Computed values

- O-vacancy defect with NH added, near the a-Al₂O₃/a-InGaZnO₄ heterointerface, 6.4 Å into the amorphous InGaZnO4 from interface 1: r2SCAN meta-GGA (remark: one site in one model; the defect moves or rebonds away from this site; a lower structure may be missing; the passivant doesn't stay bonded at the defect; includes a wider rearrangement of the stack; an unsure charge correction; its depth differs with its charge; not checked against measurements) binding energy relative to an isolated NH radical (positive if bound) with the Fermi level at the valence band maximum of amorphous InGaZnO₄ 4.32 eV, binding energy relative to an isolated NH radical (positive if bound) with the Fermi level at midgap of amorphous InGaZnO₄ 2.43 eV
- restructured bare (0001) surface of β-Si₃N₄ following adsorption of 5.3 chlorine atoms per square nanometer, 1.50 nm² cell: r²SCAN+rVV10 (remark: a rebuilt layer, which a real surface needn't reach) highest occupied energy level in the top half of the slab with respect to vacuum -6.71 eV, local LUMO energy in the slab's upper half (vacuum level as zero) -5.70 eV
- Ta at the symmetric Σ3 (111)[11̄0] tilt GB in body-centered cubic W, substituting for W, 5.75 solute atoms per nm²: r2SCAN meta-GGA nearest-neighbor Ta-W distance (shortest) 2.88 Å, Bader charge of the Ta solute 1.00 e, segregation-induced normal expansion of the grain boundary, relative to the undecorated boundary 0.11 Å
- diffusion of subsurface H toward the stepped Rh(211) surface, the most weakly bound atom of an adsorbed layer of 15.5 H atoms/nm² (11 per cell), with the others left on the surface, from its most stable site 2.15 to 4.3 Å deep to that up to 2.15 Å deep: r²SCAN+rVV10 on rescaled rev-vdW-DF2 geometries (remark: not checked against measurements; the slab may have a lower magnetic state) overall electronic energy barrier (w/o ZPVE) 0.37 eV
- gas-phase dissociative ionization e⁻ + IrCp(CO)(NCMe) → IrCp(NCMe)⁺ (rearranged) + CO + 2 e⁻, NCMe: acetonitrile: ωB97M-V//ωB97X-D3(BJ) (remark: not checked against measurements; far from the other functionals) thermochemical reaction threshold ΔE(0 K) 8.35 eV
- non-crystalline Ga-Zn oxide of metal composition Ga:Zn = 2:1, O vacancy holding one H (charge 0; as H on metal; the missing O was bonded to 2 Ga and 1 Zn; nearest metals Ga at 1.8 Å, Ga at 1.8 Å, Zn at 2.2 Å, Ga at 3.0 Å and Zn at 3.1 Å): r2SCAN meta-GGA (remark: not checked against measurements; a learned potential made the glass; this form is never the stable one in HSE06) standard deviation of the complete electron paramagnetic resonance line shape from hyperfine coupling to indium, gallium and hydrogen nuclei 162.3 mT, RMS field spread σB of the whole In, Ga and H EPR hyperfine pattern about its center of gravity (largest single-nucleus contribution excluded) 3.2 mT, spin participation number divided by the number of atoms in the cell (N ≈ 170) 0.021
- GaAl3P4 (P-43m), K on Ga's site, an ordered alloy: HSE06 hybrid DFT (remark: a further charge may be stable) highest stable charge q 1 e, lower end of the stable charge-state range -2 e
- Si-I, Ga–Au defect pair (GaSi–AuSi), charge 0, spin 1, about C3v symmetry, nucleus: Si with 4 Si at 2.35 to 2.36 Å, 5.94 Å from the atom with the most spin, mean of 6 alike: HSE06 hybrid DFT (remark: the ground state is unsure; the isotropic part lacks core polarization) A_iso(²⁹Si) -9.38 MHz, anisotropic ²⁹Si hyperfine constant b (A∥ = a + 2b) -2.23 MHz
- amorphous Ga-Zn oxide (Ga:Zn = 1:2), Ga atom (bonded to 4 O and 1 H; to 4 O without the defect; 1.79 Å from the defect) at interstitial H (charge -1; as H on metal; nearest metals Zn at 1.7 Å, Ga at 1.8 Å, Ga at 2.7 Å, Zn at 2.8 Å and Zn at 3.0 Å): r2SCAN meta-GGA (remark: such values missed their lab check; a learned potential made the glass; usually not the lowest form at this charge; includes a lasting rearrangement of the glass; the sign means little, as η is near 1) ⁷¹Ga NMR quadrupolar coupling parameter C_Q 4.2 MHz, quadrupole asymmetry parameter η 0.99
- SiO₂/4H-SiC(112̄0) stack, Si atom (bonded to 2 O at 1.65 to 1.68 Å, 1 C at 1.88 Å and 1 Si at 2.37 Å; 1.5 Å from the defect's centre; 0.7 Å into the amorphous SiO2 from the interface) at an O vacancy (charge -2; 2.0 Å into the amorphous SiO2 from the interface) in a stack: HSE06 ΔSCF (remark: atoms' shifts narrowly missed their lab check; one small model of the interface; its carriers may lie in a trap of the stack's own; the defect has rebonded away from its first site; the frozen core made Si's shifts 12% too large in test molecules; includes this model's interface dipole) Si 2p core-level shift (CLS) referenced to the average binding energy inside the 4H-SiC with the defect absent -0.13 eV
- amorphous In-Ga-Zn oxide (In:Ga:Zn = 3:1:1), O atom (bonded to 1 In, 1 Ga and 1 Zn at 1.78 to 2.10 Å), defect-free, quenched sample 6: HSE06 on r²SCAN geometries (remark: such values missed their lab check; a learned potential made the glass) ¹⁷O quadrupole coupling C_Q (eQV_zz/h) 5.15 MHz
- amorphous InGaZnO₄ with a surface OH density of 6.9 nm⁻², reaction O-H* + Si2H6 → O-SiH3* + SiH4 (first ligand exchange), 1.16 nm² cell: HSE06-D3(BJ)//r²SCAN+rVV10 (remark: one patch of a glass that a learned potential made) calculated initial band gap Eg of the thin slab with its surface states 3.01 eV, E_HOMO − E_vac of the slab before the reaction step -6.69 eV, lowest unoccupied orbital energy of the unreacted slab on the vacuum scale -3.68 eV, calculated band gap of the thin slab at the transition state (surface states included) 1.59 eV, calculated energy gap of the reacted thin slab including surface states once any gaseous product has left 2.95 eV, E_HOMO − E_vac of the slab after the reaction step with any gaseous product removed -6.72 eV
- bare rutile TiO₂(110), ordered monolayer of the carboxylic acid C13H10O2 (R-COOH → RCOO* + H*, R = biphenyl-4-yl, H* on a surface anion), 2.61 molecules per nm², 1 per cell: rev-vdW-DF2 (remark: this kind of calculation missed its lab check; sensitive to the slab's thickness; such changes were mostly too negative) ΔΦ (vacuum level shift, no band bending) -1.46 eV
- aqueous-phase W–O bond scission via O-attack of NH₂OH on the WO₃ model cluster WO₂(OH)-OWO₂OH, 3 further explicit waters, etchant at 1 mol/L, a path on which the metal first binds the new group: LC-ωPBE-D3(BJ)/SMD//B3LYP-D4 (remark: this method missed its lab check; the change with temperature is unreliable; the metal has fewer neighbors than in many solids, so may react far more easily than its film; the metal may hold too few waters; ωB97M-V's barriers on metals are below measured ones; forms with a further bridge, which can be much lower, were left out) log10 of the pseudo-first-order Eyring rate constant per bond in s⁻¹ at 80 °C and 1 mol/L etchant 6.5
- bare (111)-oriented Ir, band of the symmetric Mo-F stretch of F bonded to Ir and Mo (mixed with the Ir-Mo stretch of Mo bonded to five F and Ir; skeletal bend at Mo bonded to five F and Ir; the lower in wavenumber of 2 such; one mode per cell) at the reacting site after the step MoF6 → MoF5* + F*, 1.0 nm² cell: rev-vdW-DF2 (remark: the product may have lower forms) ⟨d⟩ of the stretching bonds 2.146 Å
- otherwise clean Ge(001)-2×1, strained by −1.5% in its plane, reaction BH2* → BH* + H* (decomposition of an adsorbed fragment; the group's H moves to a surface Ge atom that is three or more bonds from its site, and its B atom bonds to a surface Ge atom that is two bonds from its site) at the two atoms of one dimer (Ge-BH2 and Ge-H), 2.48 nm² cell: r²SCAN+rVV10 (remark: this method missed its lab check on barriers; a state with two lone dangling bonds may have a lower, spin-polarized form; the surface rearranged as it relaxed) reverse barrier 1.54 eV
- Bi1 Sb1 Te3 (No. 10), As in an interstitial position (Asᵢ), an ordered alloy, with the pure elements as reservoirs: HSE06 hybrid DFT (remark: an unsure finite-size correction; a lower state may be missing; not checked against measurements) formation energy with the Fermi level at midgap 1.75 eV, q minimizing the formation energy E_f(q) at EF = Eg/2 above the VBM 3 e, formation energy E_f of the defect with charge +3 for a Fermi level at the top of the valence band 0.80 eV, formation energy E_f of the defect with charge -1 for a Fermi level at the top of the valence band 2.15 eV
- initially bare rutile GeO2(110), after adsorbing 5.6 HCl per nm², removal of one surface atom as GeCl4(g), 1.07 nm² cell: RPBE//r²SCAN+rVV10 (remark: not checked against measurements; an upper bound; sensitive to the slab's thickness) energy cost of removal at the easiest site found, with any ligands abstracted from the surface -1.00 eV
- NiCp2 adsorbed on Ni/Si-terminated NiSi(111) precovered with 7.8 Ni per nm², 1.54 nm² cell: optB88-vdW//rev-vdW-DF2 (remark: the same calculation in rev-vdW-DF2 missed its lab check on clean surfaces; an adsorbate's ring lies on the surface, and has nearly left its metal; it binds differently on the clean surface) adsorption energy difference from the bare surface (positive if weaker) -1.32 eV
- amorphous Ga₂O₃, Ga atom (neighbours O at 1.85, 1.85 and 1.95 Å; H at 1.59 Å; nearest metal Ga at 3.09 Å; 1.59 Å from the defect) at an O vacancy holding two H (charge 0; as two H on metals; the missing O was bonded to 3 Ga; nearest metals Ga at 1.9 Å, Ga at 2.2 Å, Ga at 2.6 Å, Ga at 2.7 Å and Ga at 2.9 Å): r2SCAN meta-GGA (remark: such values missed their lab check; a learned potential made the glass) ⁷¹Ga NMR quadrupolar coupling parameter C_Q -26.8 MHz, quadrupole asymmetry parameter η 0.77
- Al₂O₃-covered Al₀.₂₅Ga₀.₇₅N(0001), added S atom (bonded to 1 Al at 2.24 Å and 2 Ga at 2.26 Å; 0.6 Å into the Al0.25Ga0.75N from the interface at the N face (000-1) of Al0.25Ga0.75N) at an N dangling bond (backed by two Ga and one Al) with S in place of the N (charge 0; 0.6 Å into the Al0.25Ga0.75N from the interface at the N face (000-1) of Al0.25Ga0.75N) in a stack: HSE06 hybrid DFT (remark: one small model of the interface; the glass has partly ordered) q_S (IAO, ground state) -0.23 e
- 4H-SiC (P63mc) doped with beryllium to 3.0×10²¹ cm⁻³ (6.25% of the carbon sites), periodic array of neutral dopants, site beside 4 Si (quasi-cubic), at the undoped r2SCAN lattice, site symmetry 3m, no spin-orbit coupling: r2SCAN meta-GGA (remark: not checked against measurements; another form is close in energy, and other methods may prefer it; one dopant per cell can't show mixed charge states) number of free carriers per dopant atom in the host bands 0.00
- polar orthorhombic (Pca21) ZrO2 with La on 12.5% of the cation sites and compensating vacancies on 3.12% of the O sites, (001) film at 0% biaxial strain, one quasi-random Zr28La4O62 cell, uniform polarization reversal through the tetragonal structure: HSE06 on r²SCAN+rVV10 geometries (remark: not checked against measurements; the polar phase is strongly distorted; the tetragonal structure is distorted; the reversed state isn't stable) barrier to reach the tetragonal phase 8.3 meV per formula unit
- ordered Hf₀.₅Zr₀.₅O₂ (No. 7), Fe replacing Hf (FeHf), net spin 5 μB at charge -1 and 4 μB at charge -2: DD-r²SCAN (remark: the host also self-traps holes; such values missed their lab check) emission FWHM at 0 K for hole capture in charge state -2 0.55 eV